According to HSE06@PBE, the (010) surface of Pb2SnS3 (P21/m) (8.4 Å film) has a valence band maximum below the vacuum level of 5.07 eV.